compound	symmetry	theory	D(E) averaged from about 0.4 eV below to about 0.4 eV above E$_{F}$ [states/eV per atom]
tetragonal In$_{4}$Pd$_{4}$Mg$_{5}$	I4/m, tetragonal	DFT-HSE06	0.237